Computed values

Calculations on wurtzite GaN with La on 16.7% of the cation sites ((0001) film at +2% biaxial strain, one quasi-random Ga40La8N48 cell) with r²SCAN+rVV10 yield a density of 6.086 g/cm³, an effective polar phonon frequency (perpendicular to c) of 438 cm-1 and an effective polar phonon frequency (along c) of 413 cm-1.

With HSE06 hybrid DFT, we obtain for substitutional Ru on the Mo site in freestanding 2H-MoTe2 monolayer a most stable charge with Fermi level in mid gap of 0.00 e, a highest stable charge of 1 e and a lowest stable charge of -1 e.

Calculations on wurtzite AlN alloyed with Sc at 16.7% of the cation sites ((0001) film, +3% biaxial strain, one Al40Sc8N48 SQS) with r2SCAN meta-GGA (remark: not checked against measurements) yield a lattice constant a of 3.279 Å and a lattice constant c of 4.866 Å.

Calculations on the reaction Si-H* + BuSH → Si-SBu* + H2 (BuSH = butanethiol) on α-cristobalite SiO2(101) with 4.9 Si-H per nm² (1.63 nm² cell, gas at 10 Pa) with transition-state theory on rev-vdW-DF2//r²SCAN+rVV10 (remark: not checked against measurements) yield a log10 of the rate constant of desorption of the gaseous product in s⁻¹ (250 °C) of 11.2.